Sb2S2Se (R3m); MACE-MPA-0+D3(BJ) (machine-learned potential); shear modulus (Hill average) 17.84 GPa; Young's modulus (Hill average) 46.72 GPa; elastic constant C11 76.59 GPa; elastic constant C12 28.31 GPa; elastic constant C13 32.02 GPa; elastic constant C33 43.51 GPa
Mg6Tl2N (Fm-3m); rev-vdW-DF2; volume 19.4 Å³/atom
Cs2TlIrCl6 (Fm-3m); HSE06 hybrid DFT; calculated band gap 3.19 eV
tetragonal copper nitroprusside (FeCuC5N6O), (001)-plane biaxial strain: +2.4%, cell clamped out of plane; SevenNet-l3i5+D3(BJ) (machine-learned potential) (remark: without LO-TO splitting); highest zone-center phonon 2266 cm-1
K3NbO4 (Imm2); r2SCAN meta-GGA; calculated smallest direct gap 3.366 eV
RbAlBr3Cl3 (P1); r2SCAN meta-GGA; highest zone-centre vibration of the computed cell 488.3 cm⁻¹; energy of mixing from RbAlBr6 and RbAlCl6 in the P1 structure 4.850 meV/atom
La2Lu3ZrGa4 (C222); DFT-LDA; calculated band gap 0.00 eV
MgHg3S4 (P3m1); DFT (PBEsol); shear modulus (Hill average) 15.85 GPa; Young's modulus (Hill average) 43.65 GPa; elastic constant C11 82.24 GPa; elastic constant C12 52.16 GPa; elastic constant C13 43.13 GPa; elastic constant C33 90.11 GPa